{"compound": "(110) rock salt TiC surface", "space_group": "No. 225", "system": "6.1 Å thick film", "method": "LDA", "E_vac − EF [eV]": 4.0, "observed": "work function 3.7 eV ((110) face)"}
{"compound": "CdMnCl4", "space_group": "No. 12", "system": "isolated sheet, 1L", "method": "rev-vdW-DF2", "magnetic moment [μB per atom]": 0.8}
{"compound": "Ga4Te3S", "space_group": "Cm", "method": "LDA", "remark": "doubtful", "electron effective mass m* [m₀]": 0.33}
{"compound": "rock salt NaH", "system": "Cd on the Na site (CdNa), substituted fraction x = 1/16", "method": "PBEsol", "computed largest energy gap near the Fermi level [eV]": 2.120, "computed gap between the highest occupied and lowest unoccupied levels [eV]": 0.000}
{"compound": "InAl2N3", "space_group": "No. 8", "system": "C on the N site (CN) (site 2 of 6), substituted fraction x = 1/18", "method": "r2SCAN", "substitution energy E_sub [eV]": 4.2}
{"compound": "MoVSe4", "space_group": "No. 187", "system": "Bi on the Mo site (Bi_Mo), substituted fraction x = 1/4", "method": "LDA", "density of electronic states g(E) within roughly 0.4 eV on either side of the Fermi level [states/eV per atom]": 0.675, "total magnetization of the cell [μ_B]": 0.000, "largest atomic spin magnetic moment [μ_B]": 0.000}
{"compound": "InGa2N3", "space_group": "No. 186", "system": "neutral In vacancy (VIn), pure-element reservoirs, 36-atom supercell", "method": "PBEsol", "E_form [eV]": 5.9}
{"compound": "CSi7", "space_group": "P-4m2", "system": "neutral Si-on-C antisite, 32-atom cell", "method": "SCAN", "density of electronic states g(E) within roughly 0.4 eV on either side of the Fermi level [states/eV per atom]": 0.043}
{"compound": "ordered NbMo0.5W0.5S2Se2", "space_group": "No. 6", "method": "MACE-MPA-0 (machine-learned potential)", "remark": "doubtful: it includes the strain energy of another functional's geometry", "heat of formation [eV per atom]": -0.8}
{"compound": "(110) BiNbTe4 surface", "space_group": "No. 74", "system": "5.7 Å thick film", "method": "PBEsol", "electron affinity (EA) [eV]": 4.6}
{"compound": "rutile SnO2", "space_group": "P42/mnm", "system": "neutral O vacancy, 24-atom cell, O-rich", "method": "SevenNet-0 (machine-learned potential)", "E_form [eV]": 4.3}
{"compound": "(10-11) trigonal Te surface", "space_group": "No. 152", "system": "11.6 Å thick film", "method": "HSE06", "E_vac − EF [eV]": 5.4, "observed": "Te (P3121): work function 5 eV (photoelectric)"}
{"compound": "Na3Sn", "space_group": "No. 139", "method": "PBEsol", "density of electronic states g(E) within roughly 0.4 eV on either side of the Fermi level [states/eV per atom]": 0.378}
{"compound": "Ti2SiGe", "space_group": "P-6m2", "system": "(010) surface, 7.0 Å film", "method": "optB88-vdW", "density of electronic states g(E) within roughly 0.2 eV on either side of the Fermi level [states/eV per atom]": 1.054}
{"compound": "(11-20) Ge3C surface", "space_group": "No. 156", "system": "7.1 Å thick film", "method": "PBE+D3(BJ)", "valence band maximum below the vacuum level [eV]": 4.4}
{"compound": "LiAuSn", "space_group": "No. 194", "system": "Cd on the Au site (CdAu), with 8.33% cadmium", "method": "AM05", "density of electronic states g(E) within roughly 0.4 eV on either side of the Fermi level [states/eV per atom]": 0.267}
{"compound": "(0001) Na3As-type Na3Sb surface", "system": "18.9 Å thick film", "method": "r2SCAN", "electron affinity (EA) [eV]": 1.9, "observed": "Na3Sb (P63/mmc): electron affinity 2.1 eV"}
{"compound": "Bi2O2Se", "space_group": "I4/mmm", "system": "(100) surface, 5.8 Å film", "method": "LDA", "surface energy per unit area [J/m2]": 1.0}
{"compound": "WSi2", "system": "slab cut parallel to the (001) plane, roughly 8 Å in thickness, outermost Si sites occupied by As", "method": "r2SCAN", "density of electronic states g(E) within roughly 0.2 eV on either side of the Fermi level [states/eV per atom]": 0.709}
{"compound": "(100) Pt3Au2Cu surface", "space_group": "No. 12", "system": "17.0 Å thick film", "method": "PBE", "E_vac − EF [eV]": 5.2}
{"compound": "SrLaAlO4", "space_group": "No. 107", "system": "Hg on the Al site (HgAl), substituted fraction x = 1/5", "method": "PET-OMat-S+D3(BJ) (machine-learned potential)", "substitution energy E_sub [eV]": 9.9}
{"compound": "Nb4TaC3N2", "space_group": "Amm2", "method": "PBE", "cell volume per atom [A^3/atom]": 11}
{"compound": "Na2Cd3S4", "space_group": "P-43m", "method": "PBEsol", "computed largest energy gap near the Fermi level [eV]": 1.320, "computed gap between the highest occupied and lowest unoccupied levels [eV]": 1.320}
{"compound": "HfMoN2", "space_group": "No. 187", "method": "LDA", "remark": "doubtful: it includes the strain energy of another functional's geometry", "heat of formation [eV per atom]": -1.2}